Calculated properties

## Hf2Si2O5N2 with an amorphous structure, reaction Si-O + H2 → Si-H + H-O of one molecule with one Si-O bond, one 1.61 Å Si–O bond chosen for a low transition state, attacked Si bonded to 3 O and 1 N, leaving O bonded to 1 Si and 1 Hf at 97° to the bond
r2SCAN+rVV10 results
remark: this method missed its lab check on reaction energies; a learned potential made the glass; other bonds change too; the search is unsure in glasses with a metal; the attacked bond doesn't fully break
reaction energy relative to the gas-phase molecule and the pristine glass (negative = exothermic): 0.98 eV

## AlH(CH3)2* ⟶ AlH(CH3)* + CH3* on Al/Rh-terminated RhAl(110) with a PF3 areal density of 3.0 per nm², simulation cell of 1.01 nm² in the surface plane
r2SCAN+rVV10//rev-vdW-DF2 results
remark: this method puts whole depositions too far uphill; a bond is so stretched that an adsorbate may be little more than its pieces
ΔEr (each adsorbed species calculated separately): -0.51 eV